Calculated properties

Q: What does r2SCAN meta-GGA give for interstitial Au in B1 magnesium monoxide?
A: The d_min(Au–O), q = +3 is 1.92 Å, the d_min(Au–O), q = +2 is 1.93 Å, the d_min(Au–O), q = +1 is 1.95 Å, the d_min(Au–O), q = 0 is 2.24 Å and the d_min(Au–O), q = -1 is 2.08 Å.

Task: estimate the LAK ΔSCF on r2SCAN geometries result for an In atom (neighbours O at 2.14, 2.17, 2.19, 2.24, 2.25 and 2.36 Å; nearest metal In at 3.13 Å; 2.77 Å from the defect) at interstitial H (charge +1; as a hydroxyl; nearest metals Zn at 2.3 Å, Zn at 2.4 Å, In at 2.4 Å, Zn at 2.4 Å and In at 2.8 Å) in a-In-Zn-O (cation ratio In:Zn = 1:2) (remark: not checked against measurements; a learned potential made the glass; without the cell's charged background, about 0.2 eV higher per unit of positive charge).
Answer: ΔBE(In 3d) relative to the In mean in the defect-free film 0.37 eV

Q: What does HSE06 on r2SCAN geometries give for an O atom (bonded to 2 In, 1 Ga and 1 Zn; 2.49 Å from the defect) at an O vacancy holding two H (charge +2; as one H on metal and a hydroxyl; the missing O was bonded to 2 In, 1 Ga and 1 Zn; nearest metals Ga at 2.0 Å, In at 2.2 Å, Zn at 2.5 Å, In at 2.5 Å and Zn at 3.2 Å) in InGaZnO4 with an amorphous structure (remark: such values missed their lab check; a learned potential made the glass)?
A: The ¹⁷O quadrupole coupling C_Q (eQV_zz/h) is -1.06 MHz.

Q: What does rev-vdW-DF2 give for the reaction SiH3F* → SiH2F* + H* on Si-terminated PtSi(011) (axes b < a < c) (remark: not checked against measurements)?
A: The reaction energy at infinite separation of the adsorbed species is -1.27 eV.

Q: What does transition-state theory on r2SCAN-D4//PBE0-D3(BJ) with Lindemann falloff give for the gas-phase reaction Zn(C2H5)Cl → ZnHCl + C2H4 (remark: the same calculation in ωB97M-V missed its lab check on main-group rates)?
A: The log₁₀ of the unimolecular rate constant k_uni (s⁻¹) at 300 °C in 100 Pa of N2 is -5.9.

Task: estimate the r2SCAN+rVV10//rev-vdW-DF2 result for Co(CO)2 adsorbed on the Co/Si-terminated CoSi2(110) surface (remark: the same calculation in rev-vdW-DF2 missed its lab check; some starts fell apart, so it may be short-lived).
Answer: E_f (vs. Co(s), CH4(g), H2O(g), H2(g)) 2.98 eV

Q: What does LAK give for hexagonal Pt2Si3 in P6_3/mmc (r²SCAN geometry)?
A: The ballistic conductance per unit area across the (0001) plane is 0.477 ×10¹⁵ S/m², the ballistic conductance per unit area across the (10-10) plane is 0.611 ×10¹⁵ S/m², the ballistic conductance per unit area across the (11-20) plane is 0.608 ×10¹⁵ S/m² and the ballistic conductance per unit area across the (10-11) plane is 0.600 ×10¹⁵ S/m².

Q: What does PW6B95-D3(BJ)//ωB97X-D3(BJ) give for the gas-phase abstraction Ru(chd)(CO)3 + NH2 → Ru(cyclo[CH2CHCHCHCHCH])(CO)3 + NH3 (chd: 1,3-cyclohexadiene) (remark: the same calculation in ωB97M-V missed its lab check on activation energies)?
A: The doublet TS enthalpy relative to isolated reactants (T = 298 K) is 5.4 kJ/mol.

Task: estimate the r2SCAN meta-GGA result for Cu on Hf's site in monoclinic HfO2 in P21/c (net spin 2 μB at charge -1 and 1 μB at charge -2, in a metastable form at charge -2) (remark: the spin is unsure; such values missed their lab check).
Answer: E(q = -1, R_eq of q = -2) − E(q = -1, R_eq of q = -1) 0.80 eV, Huang–Rhys factor S for relaxation in charge state -1 from the geometry of charge state -2 18, effective mode energy in charge state -1, one-dimensional -1/-2 configuration coordinate 36 meV, E(q = -2, R_eq of q = -1) − E(q = -2, R_eq of q = -2) 0.86 eV, Huang–Rhys factor S for relaxation in charge state -2 from the geometry of charge state -1 20 and effective mode energy in charge state -2, one-dimensional -1/-2 configuration coordinate 35 meV

Task: estimate the ωB97M-V//r2SCAN+rVV10 result for acetone adsorbed on hydroxylated anatase TiO2(001), with 4.7 terminal OH per nm² (non-dissociative adsorption, θ = 0.78 nm⁻²) (remark: not checked against measurements; the real surface's reconstruction is left out; at best metastable, as a reacted form is lower in r2SCAN+rVV10).
Answer: E_ads (negative for stable adsorption) -0.68 eV

Q: What does ωB97M(2)//PBE0-D3(BJ) give for the gas-phase reaction Ti(C5Me5)(OMe)3 + NH3 → Ti(NH2)(OMe)3 + C5Me5H (remark: not checked against measurements; the barrier from the reactants' complex may be much higher)?
A: The enthalpy of activation at 298 K (one step, relative to separated reactants) is 177.5 kJ/mol.

Task: estimate the BEEF-vdW on rescaled rev-vdW-DF2 geometries result for Ga substituting for one Ru atom in the first layer of the Ru(0001) surface (remark: the same calculation in rev-vdW-DF2 missed its lab check on pure metals).
Answer: formation energy of substitutional Ga at the Ru site relative to GaH3(g) − 3/2 H2(g) and Ru(s) -2.85 eV and E_seg (vs. equivalent site 4.2 Å deep, negative when this site is preferred) -1.43 eV